Calculated properties

We ran r2SCAN on Ti diffusion along the coincidence interface of Cu(111) with Ti-terminated TiN(111) (commensurate 4:3 interface supercell, rotated 30°, TiN strained -2.4%/-2.4%) (remark: this method missed its lab check; an idealized interface; may depend on the cell's width) and found that its migration energy of the substitutional titanium–copper vacancy complex along [-101] is 0.76 eV and its migration energy of the substitutional titanium–copper vacancy complex along [1-21] is 0.76 eV.